First-principles data

Si/C co-substituted wurtzite AlN (4.17% of cation sites Si, 4.17% of anion sites C), σ = 0, single SQS configuration, Al46Si2C2N46 | HSE (remark: this method missed its lab check) | calculated band gap (counting any defect levels): 5.08 eV
elementary step AlH(CH3)2Cl* + RhCl2* → Al(CH3)2Cl* + RhHCl2* on Al/Rh-terminated RhAl(110) | harmonic transition-state theory on r2SCAN+rVV10//rev-vdW-DF2 (remark: the same calculation in rev-vdW-DF2 missed its lab check on barriers; a bond is so stretched that an adsorbate may be little more than its pieces; close to its periodic image, so may depend on the cell's size; only an estimate, as no saddle converged; further bonds break past the saddle) | log10 of the forward rate constant in s⁻¹ (200 °C, per site at unit coverages): 4.7 | log10 of the forward rate constant in s⁻¹ (300 °C, per site at unit coverages): 6.2 | log10 of the forward rate constant in s⁻¹ (400 °C, per site at unit coverages): 7.2
reaction [Si(C2O4)(OH)3]⁻ + H2O ⇌ [Si(C2O4)(OH)4]²⁻ + H⁺ in aqueous solution, ligand, in any protonation state: oxalate | PBE0-D3(BJ)/SMD//B3LYP-D4 with 12 explicit outer waters (remark: the same calculation in ωB97M-V/SMD missed its lab check; the method's mean absolute error on like measurements is 2.2 log units) | pKa at 25 °C: 8.8
wurtzite GaN [P63mc], As on Ga's site, neutral | r²SCAN | distance from As to N (the 3 nearest N): 1.94 Å | stretching force constant between As and N (the 3 nearest N): 8.1 eV/Å² | distance from As to N (the 4th nearest N): 2.72 Å | stretching force constant between As and N (the 4th nearest N): 0.3 eV/Å²